SiO₂(101) (α-cristobalite, single SiOH: 4.9 nm⁻²), Ta atom (in Cl3HTa; bonded to H and 3 Cl, and to 2 O of the surface) of the adsorbed product of the step O-TaCl4* + SiH4 → O-TaHCl3* + SiH3Cl (earlier: TaCl5 binds at O-H and loses Cl as HCl), coverage 0.61 per nm²; r2SCAN+rVV10 (remark: the product may have lower forms); tantalum–hydrogen bond length: 1.76 angstrom; shortest Ta–Cl bond length: 2.25 angstrom; longest Ta–Cl bond length: 2.35 angstrom; d_min(Ta_ads–O_surf): 1.89 angstrom; length of the longest bond from tantalum to surface oxygen: 2.39 angstrom; height h above the top non-H atom of the adsorbate-free slab: 1.2 angstrom
bare Ta(110), surface Ta atom (bonded to H and 10 Ta; level with the adsorbate-free surface's top heavy atom; one of 2 alike) beside reacted H2O (split into OH (on Ta) and H (on Ta)), coverage 0.81 per nm²; r2SCAN+rVV10 (remark: other products may be lower); tantalum–hydrogen bond length: 2.04 angstrom; Ta-Ta bond length (min): 2.78 angstrom; largest bond length d(Ta–Ta): 3.33 angstrom
clean cubic TaN(100) in a distorted geometry, surface Ta atom (bonded to H and 5 N; 0.5 Å below the adsorbate-free surface's top heavy atom) beside reacted HCl (split into Cl (on Ta) and H (on Ta)), coverage 0.65 per nm²; r2SCAN+rVV10 (remark: the thin slab distorts; the surface is metastable, as it has a lower form; other products may be lower); tantalum–hydrogen bond length: 1.78 angstrom; shortest Ta–N bond length: 2.14 angstrom; longest Ta–N bond length: 2.35 angstrom